Relaxed structures from a DFT study of the aqueous equilibrium [Ga(C2H3N3)2(H2O)4]³⁺ ⇌ [Ga(C2H3N3)2(OH)(H2O)3]²⁺ + H⁺; ligand, in any protonation state: 1,2,4-triazole

They can include metastable forms and fragments. Learned potentials proposed many of the starting structures.

A dissolved species (4 C, 1 Ga, 13 H, 6 N and 4 O atoms, charge +2, singlet), relaxed in B3LYP-D4 in a continuum of water:
28
pbc="F F F"
Ga -0.303 0.108 0.042
C 1.238 2.371 -3.021
N 0.065 3.051 -2.892
C -0.625 2.45 -1.903
N 0.103 1.447 -1.452
N 1.277 1.392 -2.152
H 2.013 2.619 -3.744
H -1.608 2.746 -1.546
C 0.108 -2.065 3.495
N -0.561 -3.031 2.807
C -0.801 -2.534 1.577
N -0.297 -1.317 1.525
N 0.277 -1.016 2.731
H 0.443 -2.17 4.526
H -1.32 -3.054 0.776
O -1.956 0.888 0.398
O 1.513 -0.75 -0.579
O -1.091 -1.292 -1.267
O 0.79 1.265 1.386
H -0.237 3.859 -3.439
H -0.831 -3.954 3.151
H -2.439 0.411 1.086
H 1.897 -0.139 -1.254
H 2.184 -0.857 0.116
H -0.506 -1.627 -1.968
H -1.91 -1 -1.704
H 0.881 0.714 2.201
H 1.694 1.488 1.105

A dissolved species (4 C, 1 Ga, 11 H, 6 N and 3 O atoms, charge +2, singlet), relaxed in B3LYP-D4 in a continuum of water:
25
pbc="F F F"
Ga -0.008 1.079 0.221
C -2.343 -1.618 2.109
N -1.23 -1.822 2.87
C -0.28 -0.995 2.403
N -0.801 -0.314 1.396
N -2.101 -0.703 1.207
H -3.284 -2.148 2.248
H 0.732 -0.906 2.788
C 2.459 -0.593 -2.499
N 1.366 -0.519 -3.311
C 0.376 0.026 -2.585
N 0.854 0.274 -1.377
N 2.167 -0.115 -1.318
H 3.423 -0.995 -2.807
H -0.634 0.226 -2.934
O -1.815 1.046 -0.795
O 0.013 2.857 0.61
O 1.799 0.8 1.18
H -2.42 0.452 -0.291
H -0.809 3.301 0.355
H 2.437 0.443 0.519
H 1.305 -0.818 -4.287
H -1.131 -2.478 3.647
H 2.187 1.615 1.543
H -2.264 1.904 -0.89

A dissolved species (4 C, 1 Ga, 13 H, 6 N and 4 O atoms, charge +2, singlet), relaxed in B3LYP-D4 in a continuum of water:
28
pbc="F F F"
Ga 0.544 -0.231 -0.423
C -1.407 1.737 -1.673
N -1.037 1.016 -0.61
C -1.974 1.297 0.349
N -2.886 2.142 -0.075
N -2.508 2.404 -1.347
H -0.91 1.781 -2.639
H -1.964 0.87 1.349
C -0.51 -1.637 3.171
N 0.168 -0.594 3.71
C 0.651 0.036 2.636
N 0.293 -0.587 1.503
N -0.461 -1.672 1.847
H -1.048 -2.385 3.756
H 1.259 0.94 2.645
O 0.863 -0.092 -2.428
O 2.261 -1.386 -0.412
O -0.621 -1.871 -0.763
O 1.796 1.339 -0.144
H -3.044 3.045 -1.935
H 1.777 0.093 -2.71
H 0.547 -0.834 -2.973
H 2.342 -2.015 0.327
H 2.458 -1.887 -1.222
H -0.792 -2.19 0.172
H -0.193 -2.602 -1.241
H 1.647 2.141 -0.675
H 2.747 1.139 -0.199

A dissolved species (4 C, 1 Ga, 13 H, 6 N and 4 O atoms, charge +2, singlet), relaxed in B3LYP-D4 in a continuum of water:
28
pbc="F F F"
Ga -0.208 -0.9 -0.384
C 3.007 1.573 -0.966
N 3.504 0.941 0.134
C 2.571 0.05 0.523
N 1.552 0.141 -0.308
N 1.82 1.098 -1.248
H 3.534 2.352 -1.513
H 2.653 -0.622 1.374
C -2.503 2.014 1.382
N -2.141 1.384 2.534
C -1.342 0.358 2.178
N -1.226 0.369 0.866
N -1.955 1.409 0.357
H -3.151 2.887 1.341
H -0.878 -0.35 2.861
O 0.304 -2.193 0.847
O -0.746 0.432 -1.883
O 0.604 -1.961 -2
O -2.052 -1.773 -0.855
H 4.408 1.108 0.581
H -2.418 1.637 3.484
H -0.454 -2.665 1.221
H 0.068 0.955 -2.076
H -1.373 1.068 -1.466
H 0.092 -1.946 -2.826
H 0.746 -2.9 -1.788
H -2.288 -1.766 -1.799
H -2.127 -2.7 -0.57

A dissolved species with 12 outer waters (4 C, 1 Ga, 37 H, 6 N and 16 O atoms, charge +2, singlet), relaxed in B3LYP-D4 in a continuum of water:
64
pbc="F F F"
Ga -0.052 0.278 0.208
C 3.284 2.595 0.902
N 3.856 1.742 0.008
C 2.883 0.889 -0.36
N 1.774 1.214 0.281
N 2.021 2.292 1.084
H 3.817 3.41 1.388
H 2.997 0.073 -1.068
C -1.804 3.416 2.226
N -1.545 2.649 3.32
C -0.976 1.52 2.857
N -0.897 1.598 1.544
N -1.416 2.795 1.138
H -2.266 4.401 2.267
H -0.637 0.688 3.468
O 0.467 -0.966 1.539
O -0.706 1.684 -1.188
O 0.595 -0.74 -1.415
O -1.884 -0.666 -0.006
H 4.847 1.744 -0.329
H -1.748 2.885 4.32
H -0.222 -1.616 1.734
H -0.016 1.976 -1.867
H -0.99 2.473 -0.67
H -0.073 -0.844 -2.154
H 0.916 -1.661 -1.212
H -2.448 -0.307 -0.736
H -1.727 -1.641 -0.206
O -2.304 -3.835 2.142
H -1.617 -4.044 2.792
H -2.594 -2.914 2.36
O 0.812 0.309 -4.768
H 0.521 0.572 -5.654
H 0.077 -0.236 -4.401
O -3.002 0.526 -2.167
H -2.33 1.219 -1.99
H -3.844 0.978 -2.322
O 2.744 -2.25 1.312
H 1.896 -1.73 1.474
H 2.861 -2.807 2.095
O 1.019 2.378 -3.018
H 0.991 1.642 -3.685
H 1.928 2.387 -2.681
O -1.898 -3.67 -3.019
H -1.855 -3.633 -2.035
H -2.826 -3.851 -3.231
O -3.054 -1.2 2.49
H -4.014 -1.075 2.463
H -2.73 -0.881 1.619
O -2.11 3.322 5.94
H -2.661 2.67 6.401
H -1.322 3.416 6.499
O 1.354 -3.229 -0.762
H 1.98 -3.035 -0.015
H 1.832 -3.783 -1.397
O 6.489 1.79 -0.86
H 6.579 1.917 -1.818
H 6.98 0.974 -0.674
O -1.135 -1.079 -3.422
H -1.915 -0.551 -3.148
H -1.423 -2.026 -3.367
O -1.393 -3.239 -0.357
H -1.673 -3.578 0.53
H -0.415 -3.336 -0.404
